{"formula": "3C-SiC", "case": "phosphorus incorporated on the silicon sublattice, 1 in 16", "xc": "MACE-MPA-0 (machine-learned potential)", "energy of substitution [eV]": 1.26}